BaTi2Sb2S (space group P4/mmm) by PET-OMat-S (machine-learned potential) -> elastic constant C44 20.89 GPa
InAlPSb (space group P3m1) by PBE (remark: doubtful) -> elastic constant C44 22.11 GPa, Poisson's ratio (Hill average) 0.274, Vickers hardness (empirical estimate) 4.192 GPa, longitudinal speed of sound in a polycrystal 4.548 km/s, transverse speed of sound in a polycrystal 2.539 km/s, elastic Debye temperature 275.9 K